DFT results

| formula | space group | case | theory | remark | result |
|---|---|---|---|---|---|
| surface reaction CH₄* → CH₃* + H* over Si-terminated Mo₃Si(110) with a preadsorbed CH₃ density of 7.4 per nm² | - | lateral cell area: 1.35 nm² | optB88-vdW//rev-vdW-DF2 | not checked against measurements; the layer rearranges into a lower form than its reference; the layer has a lower arrangement that the search missed | energy of reaction with all species adsorbed separately 0.86 eV |
| monoclinic HfO2 | P21/c | In on Hf's site next to Sc on Hf's site, charge -1, spin 1/2, about C1 symmetry, nucleus: O with 2 Hf at 2.01 to 2.12 Å and 1 In at 2.11 Å, 2.93 Å from the atom with the most spin | DD-PBE0 on HSE06 geometries | a lower, rearranged state exists | isotropic part of the ¹⁷O hyperfine tensor -5.08 MHz; axial component of the ¹⁷O hyperfine tensor, (A∥ − A_iso)/2 -5.19 MHz; ¹⁷O quadrupole coupling constant -2.63 MHz; ∫(ρ↑ − ρ↓) dV over the atom's Voronoi cell 0.028 electrons |
| CHCHCHCHCHCH/Pt(111) | - | - | r²SCAN+rVV10//rev-vdW-DF2 | the same calculation in rev-vdW-DF2 missed its lab check | formation energy with CH₄(g) and H₂(g) as reference states 5.59 eV |
| shorted MFM stack of RuAl(110)/o-Hf₀.₅Zr₀.₅O₂(001) (Pca21)/RuAl(110) | - | 8 cation planes thick, ordered alloy, CsCl-type RuAl strained to fit the film, abrupt single-domain model, polarization counted from cubic fluorite, with 1/2 O removed and 1/2 N added for each outermost cation at its top interface, polarized toward the top interface | r²SCAN+rVV10 | the same calculation in HSE06 missed its lab check | Φ_n (P pointing away from the interface) 1.63 eV; conduction-band offset from the electrode Fermi level (P toward the interface) 1.66 eV; p-type SBH (polarization away from the interface) 2.98 eV; hole Schottky barrier height with polarization pointing toward the interface 2.95 eV |
| SiO₂/Si(110) | - | O atom (bonded to 2 Si at 1.64 to 1.67 Å with an angle of 141°; 2.6 Å from the defect's centre; 0.4 Å into the Si from the interface) at a Si vacancy (charge -1; spin moment 1 μB; 2.9 Å into the Si from the interface) in a stack | PBEsol ΔSCF on HSE06 geometries | atoms' shifts narrowly missed their lab check; one small model of the interface | initial-state component of the O 1s CLS vs. the same atom in the defect-free cell 0.02 eV; contribution of final-state screening to the oxygen 1s XPS shift compared with the same atom without the defect -0.25 eV |
| bare Si₀.₅Ge₀.₅(100) in the p(2×2) buckled-dimer reconstruction | - | F atom (bonded to Si of the surface) of reacted BF3 (split into BF2 (on Ge) and F (on Si)), surface coverage 0.82 nm⁻² | PBEsol ΔSCF on r²SCAN+rVV10 geometries | its lab check passed, but had no case like this; one random arrangement of the alloy; other products may be lower | BE(F 1s) relative to E_vac of the surface prior to adsorption (single-line experimental calibration) 690.28 eV |
| CaTiO₃ perovskite (2 Er_Ti + 1 O vacancy per 8 f.u.) | - | stress-free P1 cell, most stable ordering found, pseudocubic frame with a ≤ b ≤ c | r²SCAN+rVV10 | not checked against measurements; the cell is polar, so this may be a frozen ferroelectric's response; includes local shifts around the defects | P_ion (formal charges) 19.6 μC cm⁻² |
| a-In-Ga-O (cation ratio In:Ga = 1:5) | - | Ga atom (bonded to 5 O at 1.88 to 1.99 Å), quenched sample no. 8, free of defects | r²SCAN with semicore states | such values missed their lab check; a learned potential made the glass | gallium-71 quadrupolar coupling C_Q 32.1 MHz |